Simulation summary

formula; symmetry; method; result
Ba2RhPtIn6; Immm, no. 71; DFT-r2SCAN; "Ba 5d PDOS at EF (states/eV/Ba atom) 0.41; Rh 4d PDOS at EF (states/eV/Rh atom) 0.42; Pt 5d PDOS at EF (states/eV/Pt atom) 0.21; In 5s PDOS at EF (states/eV/In atom) 0.042; In 5p PDOS at EF (states/eV/In atom) 0.25"
Ba6Sr12Ca; R-3, no. 148; DFT-r2SCAN; "Ba 5d PDOS at EF (states/eV/Ba atom) 1.08; Sr 4d PDOS at EF (states/eV/Sr atom) 0.59; Ca 3d PDOS at EF (states/eV/Ca atom) 0.58"
GdMnGe; Pnma, no. 62; DFT-r2SCAN; "Gd 5d PDOS at EF (states/eV/Gd atom) 0.50; Gd 4f PDOS at EF (states/eV/Gd atom) 0.022; Mn 3d PDOS at EF (states/eV/Mn atom) 0.50; Ge 4s PDOS at EF (states/eV/Ge atom) 0.015; Ge 4p PDOS at EF (states/eV/Ge atom) 0.10"
HfRhPdZn; I-4m2, no. 119; DFT-r2SCAN; "Hf 5d PDOS at EF (states/eV/Hf atom) 0.53; Rh 4d PDOS at EF (states/eV/Rh atom) 0.18; Pd 4d PDOS at EF (states/eV/Pd atom) 0.090; Zn 3d PDOS at EF (states/eV/Zn atom) 0.009"
Au4InSn5; Immm, no. 71; DFT-r2SCAN; "Au 5d PDOS at EF (states/eV/Au atom) 0.080; In 5s PDOS at EF (states/eV/In atom) 0.10; In 5p PDOS at EF (states/eV/In atom) 0.40; Sn 5s PDOS at EF (states/eV/Sn atom) 0.078; Sn 5p PDOS at EF (states/eV/Sn atom) 0.41"
Y3GeTe2; C2/m, no. 12; r²SCAN+rVV10; "Y 4d PDOS at EF (states/eV/Y atom) 0.56; Ge 4s PDOS at EF (states/eV/Ge atom) 0.003; Ge 4p PDOS at EF (states/eV/Ge atom) 0.083; Te 5s PDOS at EF (states/eV/Te atom) 0.003; Te 5p PDOS at EF (states/eV/Te atom) 0.064"
La3AsS2; Immm, no. 71; r²SCAN+rVV10; "La 5d PDOS at EF (states/eV/La atom) 0.62; La 4f PDOS at EF (states/eV/La atom) 0.13; As 4s PDOS at EF (states/eV/As atom) 0.002; As 4p PDOS at EF (states/eV/As atom) 0.089; S 3p PDOS at EF (states/eV/S atom) 0.050"
GdCuZn2; Cmcm, no. 63; DFT-r2SCAN; "Gd 5d PDOS at EF (states/eV/Gd atom) 0.97; Gd 4f PDOS at EF (states/eV/Gd atom) 0.046; Cu 3d PDOS at EF (states/eV/Cu atom) 0.070; Zn 3d PDOS at EF (states/eV/Zn atom) 0.010"
Nb6Mo5Si; Immm; DFT-r2SCAN; "Nb 4d PDOS at EF (states/eV/Nb atom) 0.46; Mo 4d PDOS at EF (states/eV/Mo atom) 0.48; Si 3p PDOS at EF (states/eV/Si atom) 0.24"
ScV2O4; I41/amd, no. 141; r²SCAN+U; "Sc 3d PDOS at EF (states/eV/Sc atom) 0.028; V 3d PDOS at EF (states/eV/V atom) 0.43; O 2p PDOS at EF (states/eV/O atom) 0.029"
Rh3Pb2S2; R-3m; DFT-r2SCAN; "Rh 4d PDOS at EF (states/eV/Rh atom) 0.73; Pb 6s PDOS at EF (states/eV/Pb atom) 0.17; Pb 6p PDOS at EF (states/eV/Pb atom) 0.14; S 3p PDOS at EF (states/eV/S atom) 0.27"
RhNb5Te12; C2/m; r²SCAN+rVV10; "Rh 4d PDOS at EF (states/eV/Rh atom) 0.17; Nb 4d PDOS at EF (states/eV/Nb atom) 0.90; Te 5s PDOS at EF (states/eV/Te atom) 0.008; Te 5p PDOS at EF (states/eV/Te atom) 0.24"